amorphous HfO2 with 6.7 OH per 100 Å² of surface, reaction O-H* + HfCl4 → O-HfCl3* + HCl at a full inhibitor layer of 3-hexyne (bound by hexyne + H* → C6H11*; 2.5 per nm²), 1.19 nm² surface unit cell / r2SCAN+rVV10 (remark: includes a rearrangement of the surface; one patch of a glass that a learned potential made) / q_Bader of the reacting Hf atom at the transition state 2.51 e / q_Bader of the reacting Cl atom at the transition state -0.33 e